Computed values

When SrMnAuP (strontium manganese gold phosphide) (No. 129) is calculated with DFT (r2SCAN), the resistivity times mean free path along worst axis is 123 ×10⁻¹⁶ Ω m².
When intermetallic Zr$_5$Zn$_2$Bi (No. 140) is calculated with DFT (r2SCAN), the magnetic moment is 0.55 μB/atom.
When intermetallic Y$_5$Pd$_4$Ag (No. 123) is calculated with DFT (r2SCAN), the plasma frequency is 5.44 eV, the rms Fermi velocity is 6.39 ×10⁵ m/s, the resistivity times mean free path is 11.1 ×10⁻¹⁶ Ω m², the lowest plasma frequency is 5.38 eV, the highest plasma frequency is 5.55 eV and the resistivity times mean free path along best axis is 11.0 ×10⁻¹⁶ Ω m².
When Ce$_2$YSc$_3$P$_6$ (cerium yttrium scandium phosphide) (No. 12) is calculated with hybrid DFT (HSE06), the calculated band gap is 0.00 eV.
When Pa$_2$SCl$_8$ (No. 12) is calculated with r²SCAN+rVV10, the electron mass within layers is 10 m_e, the electron density of states mass is 16 m_e, the effective density of conduction states at 300 K is 1.6e+21 per cm³, the distance to the next conduction band is 0.00 eV, the hole mass is 3.1 m_e and the hole mass within layers is 2.1 m_e.
We ran r²SCAN+rVV10 on PdSe$_2$S$_4$Cl$_2$ (No. 2) and found that its distance to the next valence band is 0.24 eV.
We ran hybrid DFT (HSE06) on Ba$_3$Ca$_2$Sb$_3$ (barium calcium antimonide) (No. 193) and found that its calculated least direct gap is 0.17 eV and its calculated band gap with spin-orbit coupling is 0.14 eV.
When TaCoAs (tantalum cobalt arsenide) (No. 62) is calculated with DFT (r2SCAN), the site moments (Ta) is 0.03 μB and the site moments (Co) is 0.80 μB.